DFT results

compound & symmetry & system & theory & remark & result \\
\hline
PbO2 & Pnma & electrons & r²SCAN + SOC & The undoped crystal's own electrons and holes change the coefficient by 10 μV/K or more up to 10¹⁹ per cm³ at 300 K, up to 10¹⁹ at 600 K and up to 10²⁰ at 900 K, and the second set's often at heavier doping and lower temperature too. Those values hang on the overlap, and on giving electrons and holes the same relaxation time. r2SCAN can close a real gap. HSE06 gives these bands a gap of 0.50 eV & S at carrier concentration 1e+18 cm⁻³ and T = 300 K -36 μV K⁻¹; S at carrier concentration 1e+19 cm⁻³ and T = 300 K -42 μV K⁻¹; S at carrier concentration 1e+20 cm⁻³ and T = 300 K -24 μV K⁻¹ \\
Cu2GaAlSe4 & I-4 & - & HSE06 + SOC & - & ni at 900 K 5.3e+14 cm⁻³ \\